Simulation summary

According to hybrid DFT (HSE06), Mn<sub>8</sub>Os<sub>2</sub>SiGe (space group C2/m, No. 12) has an electronic DOS in a window of about ±0.4 eV centered on the Fermi energy of 0.494 states/eV per atom, a spin polarization near the Fermi level of -24.45 % and a largest local spin magnetic moment μ<sub>spin</sub> of 3.810 μB. According to DFT (r2SCAN), a Cr dopant on a Nb site (Cr<sub>Nb</sub>) in Nb<sub>3</sub>Au (space group Pm-3n, No. 223) (1-in-24 replacement) has an electronic DOS in a window of about ±0.4 eV centered on the Fermi energy of 1.038 states/eV per atom, a spin polarization near the Fermi level of 3.68 %, a net spin magnetization integrated over the cell of 7.294 μB and a largest local spin magnetic moment μ<sub>spin</sub> of 3.215 μB. According to DFT (r2SCAN), Ni<sub>3</sub>Al<sub>2</sub>AgCu<sub>9</sub> (space group Cm, No. 8) has an electronic DOS in a window of about ±0.4 eV centered on the Fermi energy of 0.473 states/eV per atom and an energy of mixing ΔE<sub>mix</sub> (reference states: NiAgCu<sub>3</sub> and NiAlCu<sub>3</sub>, both in space group R3m) of -8.832 meV per atom. At the r2SCAN+SOC level, a Ga dopant on an Al site (Ga<sub>Al</sub>) in Ti<sub>8</sub>Al<sub>2</sub>C<sub>3</sub>N<sub>3</sub> (space group P-3m1, No. 164) (dopant: Ga, 12.5%) shows an electronic DOS in a window of about ±0.4 eV centered on the Fermi energy of 0.312 states/eV per atom. At the DFT (PBEsol) level, the neutral Ni vacancy (V<sub>Ni</sub>) in MgPt<sub>2</sub>Ni (space group P4/mmm, No. 123) (supercell size: 32 atoms) shows an electronic DOS in a window of about ±0.4 eV centered on the Fermi energy of 0.891 states/eV per atom, a spin polarization near the Fermi level of -15.24 % and a largest local spin magnetic moment μ<sub>spin</sub> of 0.727 μB. According to HSEsol, the neutral Nb vacancy (V<sub>Nb</sub>) (next to 7 Mn, 6 Nb and 1 Ru) in Nb<sub>6</sub>Mn<sub>5</sub>Ru (space group Immm, No. 71) (supercell size: 24 atoms) has an electronic DOS in a window of about ±0.4 eV centered on the Fermi energy of 0.321 states/eV per atom. At the r2SCAN+rVV10 level, a neutral native Cu interstitial (Cu<sub>i</sub>) in BaAg<sub>2</sub>CuF<sub>8</sub> (space group I-4, No. 82) (supercell size: 24 atoms) shows an electronic DOS in a window of about ±0.4 eV centered on the Fermi energy of 0.235 states/eV per atom, a spin polarization near the Fermi level of -15.18 %, a net spin magnetization integrated over the cell of 3.012 μB and a largest local spin magnetic moment μ<sub>spin</sub> of 0.810 μB. At the DFT (r2SCAN) level, La<sub>3</sub>Pt<sub>2</sub>NiIn<sub>3</sub> (space group P-62m, No. 189) shows an electronic DOS in a window of about ±0.4 eV centered on the Fermi energy of 0.662 states/eV per atom. According to hybrid DFT (HSE06), La2NiGa10 (space group I4/mmm) has an electronic DOS in a window of about ±0.4 eV centered on the Fermi energy of 0.185 states/eV per atom. According to r2SCAN+SOC, a Ca dopant on a La site (Ca<sub>La</sub>) in LaRu<sub>4</sub>B<sub>4</sub> (space group P4<sub>2</sub>/n, No. 86) (1-in-4 replacement) has an electronic DOS in a window of about ±0.4 eV centered on the Fermi energy of 0.529 states/eV per atom. According to DFT (r2SCAN), a Si dopant on an Al site (Si<sub>Al</sub>) (next to 1 Al) in Ca<sub>5</sub>Al<sub>4</sub> (space group C2/m, No. 12) (1-in-16 replacement) has an electronic DOS in a window of about ±0.4 eV centered on the Fermi energy of 0.641 states/eV per atom. At the DFT (LDA) level, a W dopant on a Ta site (W<sub>Ta</sub>) in Ti<sub>3</sub>Ta<sub>2</sub>NbRu<sub>6</sub> (space group P-3m1, No. 164) (1-in-8 replacement) shows an electronic DOS in a window of about ±0.4 eV centered on the Fermi energy of 1.100 states/eV per atom. According to r2SCAN+SOC, Ta<sub>3</sub>W<sub>3</sub>Mo<sub>2</sub> (space group P-1, No. 2) has an electronic DOS in a window of about ±0.4 eV centered on the Fermi energy of 0.508 states/eV per atom. At the DFT (r2SCAN) level, the neutral Pd vacancy (V<sub>Pd</sub>) (next to 2 Si) in Pd<sub>5</sub>Si (space group Cmcm, No. 63) (supercell size: 36 atoms) shows an electronic DOS in a window of about ±0.4 eV centered on the Fermi energy of 0.661 states/eV per atom. According to r2SCAN+D3(BJ), Fe substituting for V in 1T-VS2 (space group P-3m1) (25% Fe) (remark: doubtful) has an electronic DOS in a window of about ±0.4 eV centered on the Fermi energy of 0.343 states/eV per atom, a spin polarization near the Fermi level of 69.04 %, a net spin magnetization integrated over the cell of 1.038 μB and a largest local spin magnetic moment μ<sub>spin</sub> of 1.177 μB. At the r2SCAN+SOC level, the neutral Ca vacancy (V<sub>Ca</sub>) (site 1 of 2) in Ca<sub>3</sub>MgIn<sub>12</sub> (space group P4/mmm, No. 123) (supercell size: 32 atoms) shows an electronic DOS in a window of about ±0.4 eV centered on the Fermi energy of 0.471 states/eV per atom. At the rVV10 level, a neutral Se antisite on the Pt site (Se<sub>Pt</sub>) (site 2 of 2) in Zr<sub>2</sub>Pt<sub>3</sub>Se<sub>10</sub> (space group P-3m1, No. 164) (supercell size: 45 atoms) shows an electronic DOS in a window of about ±0.4 eV centered on the Fermi energy of 0.227 states/eV per atom. At the OFR2 level, Sr<sub>2</sub>Pt<sub>6</sub>BP (space group R-3m, No. 166) shows an electronic DOS in a window of about ±0.4 eV centered on the Fermi energy of 0.366 states/eV per atom. According to HISS, Ca<sub>2</sub>Au<sub>4</sub>AgGa<sub>3</sub> (space group P-4m2, No. 115) has an electronic DOS in a window of about ±0.4 eV centered on the Fermi energy of 0.322 states/eV per atom. At the DFT (PBEsol) level, Au substituting for Al (next to 8 Al and 4 Ti) in TiAl2 (space group I41/amd) (1 in 16) shows an electronic DOS in a window of about ±0.4 eV centered on the Fermi energy of 0.472 states/eV per atom. At the GFN1-xTB (tight binding) level, GeSi<sub>7</sub>C<sub>7</sub>Sn (space group R3m, No. 160) shows an electronic DOS in a window of about ±0.4 eV centered on the Fermi energy of 0.063 states/eV per atom. According to hybrid DFT (HSE06), the neutral N vacancy (V<sub>N</sub>) (next to 4 Hf and 2 Ta) in Hf<sub>4</sub>TaC<sub>3</sub>N<sub>2</sub> (space group Cm, No. 8) (supercell size: 30 atoms) has an electronic DOS in a window of about ±0.4 eV centered on the Fermi energy of 0.210 states/eV per atom. According to DFT (PBEsol), a Mn dopant on a W site (Mn<sub>W</sub>) in D019 WIr<sub>3</sub> (dopant: Mn, 16.7%) has an electronic DOS in a window of about ±0.4 eV centered on the Fermi energy of 0.581 states/eV per atom, a spin polarization near the Fermi level of 18.25 %, a net spin magnetization integrated over the cell of 3.569 μB and a largest local spin magnetic moment μ<sub>spin</sub> of 3.251 μB. At the DFT (r2SCAN) level, an Au dopant on a Mo site (Au<sub>Mo</sub>) in beta-molybdenum digermanide (1-in-16 replacement) shows an electronic DOS in a window of about ±0.4 eV centered on the Fermi energy of 0.210 states/eV per atom. According to DFT (r2SCAN), a neutral Pt vacancy (next to 6 Al, 2 Pt, 2 Ta and 2 Ti) in TiTaPt2Al4 (space group Pmm2) (32-atom cell) has an electronic DOS in a window of about ±0.4 eV centered on the Fermi energy of 0.607 states/eV per atom. At the DFT (r2SCAN) level, In substituting for Si in MnP-type PdSi (space group Pnma) (1 in 16) shows an electronic DOS in a window of about ±0.4 eV centered on the Fermi energy of 0.252 states/eV per atom. At the rMS-RPBEl level, Ga<sub>7</sub>N<sub>3</sub>Sb<sub>4</sub> (space group R3, No. 146) shows an electronic DOS in a window of about ±0.4 eV centered on the Fermi energy of 0.172 states/eV per atom. According to r2SCAN+SOC, Cu<sub>3</sub>AsS<sub>4</sub> (space group I-42m, No. 121) has an electronic DOS in a window of about ±0.4 eV centered on the Fermi energy of 0.182 states/eV per atom. At the HISS level, Au<sub>4</sub>CuSn<sub>3</sub> (space group P-6m2, No. 187) shows an electronic DOS in a window of about ±0.4 eV centered on the Fermi energy of 0.323 states/eV per atom. At the DFT (LDA) level, F substituting for O in Sc3ZnO (space group Pm-3m) (1 in 7) shows an electronic DOS in a window of about ±0.4 eV centered on the Fermi energy of 0.527 states/eV per atom. At the r2SCAN+D3(BJ)-ATM level, a neutral Pt antisite on the Ru site (Pt<sub>Ru</sub>) (site 2 of 2) in Ru<sub>4</sub>Pt<sub>3</sub> (space group I4/mmm, No. 139) (supercell size: 35 atoms) shows an electronic DOS in a window of about ±0.4 eV centered on the Fermi energy of 0.878 states/eV per atom. At the DFT (LDA) level, RhSi2 (space group Cmce) (remark: doubtful) shows an electronic DOS in a window of about ±0.4 eV centered on the Fermi energy of 0.333 states/eV per atom.